1. Ca4 Ge1 O8 Si1 (space group F222): rigid-ion Morse (force field) shear modulus (Hill average) 39.85 GPa, Young's modulus (Hill average) 105.0 GPa, highest zone-centre vibration of the computed cell 921.0 cm⁻¹, Poisson's ratio (Hill average) 0.317, longitudinal speed of sound in a polycrystal 6.691 km/s, transverse speed of sound in a polycrystal 3.462 km/s
2. Ba1 Cu1 Sn3 (space group I4mm): MACE-MPA-0 (machine-learned potential) shear modulus (Hill average) 16.55 GPa, Young's modulus (Hill average) 44.47 GPa, elastic constant C11 60.36 GPa, elastic constant C12 40.93 GPa, elastic constant C13 38.95 GPa, elastic constant C33 69.19 GPa
3. B2 Ba1 O6 Yb1 (space group R-3): SevenNet-0 (machine-learned potential) shear modulus (Hill average) 15.94 GPa, Young's modulus (Hill average) 43.42 GPa, elastic constant C11 100.7 GPa, elastic constant C12 54.58 GPa, elastic constant C13 41.53 GPa, elastic constant C33 47.80 GPa
4. Cd2 Ge1 S4 (space group I-4): PBEsol shear modulus (Hill average) 18.79 GPa, Young's modulus (Hill average) 47.85 GPa, elastic constant C11 57.55 GPa, elastic constant C12 37.42 GPa, elastic constant C13 23.78 GPa
5. Co1 Ge2 (space group Fm-3m): PET-OMAD-S (machine-learned potential) shear modulus (Hill average) 45.60 GPa, Young's modulus (Hill average) 121.8 GPa, elastic constant C11 188.8 GPa, elastic constant C12 91.36 GPa, elastic constant C44 43.64 GPa, highest zone-centre vibration of the computed cell 248.7 cm⁻¹
6. Ag1 Al1 La1 Zn2 (space group Imm2): MACE-MPA-0 (machine-learned potential) shear modulus (Hill average) 24.72 GPa, Young's modulus (Hill average) 66.05 GPa, Poisson's ratio (Hill average) 0.336, longitudinal speed of sound in a polycrystal 3.962 km/s, transverse speed of sound in a polycrystal 1.969 km/s, elastic Debye temperature 238.2 K
7. Hf4 In1 Rh1 (space group P4/mmm): PET-OMAD-S (machine-learned potential) shear modulus (Hill average) 43.88 GPa, Young's modulus (Hill average) 116.8 GPa, elastic constant C11 181.2 GPa, elastic constant C12 77.02 GPa, elastic constant C13 103.3 GPa, elastic constant C33 119.3 GPa
8. O1 Rb6 Te2 (space group P-3m1): SevenNet-l3i5 (machine-learned potential) shear modulus (Hill average) 6.97 GPa, Young's modulus (Hill average) 18.29 GPa, elastic constant C11 26.88 GPa, elastic constant C12 10.19 GPa, elastic constant C13 11.43 GPa, elastic constant C33 25.53 GPa
9. ZrPt2S4Se2 (space group Cm): rVV10 shear modulus (Hill average) 17.27 GPa, Young's modulus (Hill average) 45.42 GPa, Poisson's ratio (Hill average) 0.315
10. F3 O4 Sb1 Sn3 (space group R3): SevenNet-0 (machine-learned potential) shear modulus (Hill average) 7.69 GPa, Young's modulus (Hill average) 17.43 GPa, elastic constant C11 10.59 GPa, elastic constant C12 0.49 GPa, elastic constant C13 1.99 GPa, elastic constant C33 64.35 GPa
11. Ga5 P4 Sb1 (space group R3m): PET-MAD-S 1.6 (machine-learned potential) shear modulus (Hill average) 43.35 GPa, Young's modulus (Hill average) 108.0 GPa, elastic constant C11 132.8 GPa, elastic constant C12 41.51 GPa, elastic constant C13 34.27 GPa, elastic constant C33 151.8 GPa
12. Al1 Ga2 La3 Si3 Sr3 (space group C2): PET-OMat-S (machine-learned potential) shear modulus (Hill average) 26.88 GPa, Young's modulus (Hill average) 67.47 GPa, Poisson's ratio (Hill average) 0.255, longitudinal speed of sound in a polycrystal 4.239 km/s, transverse speed of sound in a polycrystal 2.431 km/s, elastic Debye temperature 263.8 K
13. Si1 Te2 (space group I-42d): r2SCAN shear modulus (Hill average) 11.53 GPa, Young's modulus (Hill average) 28.35 GPa, elastic constant C11 34.82 GPa, elastic constant C12 -0.82 GPa, elastic constant C13 16.56 GPa, elastic constant C33 27.90 GPa
14. Al7 As4 Sb3 (space group R3m): PET-OMat-S+D3(BJ) (machine-learned potential) shear modulus (Hill average) 32.80 GPa, Young's modulus (Hill average) 83.82 GPa, elastic constant C11 110.7 GPa, elastic constant C12 40.28 GPa, elastic constant C13 34.76 GPa, elastic constant C33 125.1 GPa
15. As5 Ga1 In6 Sb2 (space group R3m): PBEsol shear modulus (Hill average) 25.24 GPa, Young's modulus (Hill average) 65.27 GPa, elastic constant C11 90.76 GPa, elastic constant C12 36.01 GPa, elastic constant C13 30.14 GPa, elastic constant C33 98.65 GPa
16. O1 Sc3 (space group P63/mcm): PBEsol shear modulus (Hill average) 55.37 GPa, Young's modulus (Hill average) 136.8 GPa, elastic constant C11 154.4 GPa, elastic constant C12 58.41 GPa, elastic constant C13 38.99 GPa, elastic constant C33 192.8 GPa